Q: What does PBEsol on HSE06 geometries give for the Mg(Si)-Ga(Si) associate in 4H-SiC (4H polytype, charge 0, spin 3/2, on the hexagonal site of Si and the quasi-cubic site of Si, about Cs symmetry, nucleus: C with 3 Si at 1.85 to 1.87 Å and 1 Mg at 2.12 Å, 3.52 Å from the atom with the most spin, mean of 2 alike)?
A: The isotropic ¹³C hyperfine coupling a is 6.67 MHz, the axial ¹³C hyperfine coupling b (A∥ = a + 2b) is 9.49 MHz and the net spin on the atom (in its Voronoi cell) is 0.323 electrons.